- Cu in Fm-3m, adsorbed F* on the (100) facet, unreconstructed vicinal (9 -1 1) surface, steps along [011], terrace width 11.4 Å, one F per 7.6 Å of step length, F at a step site, bound to 2 step-edge Cu: RPBE on rescaled PBEsol geometries (remark: not checked against measurements) relative energy ΔE with respect to the most favorable terrace site -0.29 eV